First-principles data

crystal  functional  remark  barrier height from the separately adsorbed reactants [eV]
reaction between RuCl2(CO)3 and SiCl3 adsorbates giving surface-bound RuCl(CO)3 and SiCl4 on the (110) face of CsCl-type RuSi terminated by both ruthenium and silicon  r²SCAN+rVV10//rev-vdW-DF2  the same calculation in rev-vdW-DF2 missed its lab check; only an estimate, as no saddle converged; further bonds break past the saddle; the top lies below the separated reactants or products  0.59
the reaction SiCl* + H* → HCl* + Si* on Si-terminated C49-TiSi2(021) (axes a < c < b)  RPBE//rev-vdW-DF2  -  1.72